KLaPdO3 (C2/m), neutral V_{O}; DFT-r2SCAN; change in net spin moment caused by a single vacancy 0.00 Bohr magnetons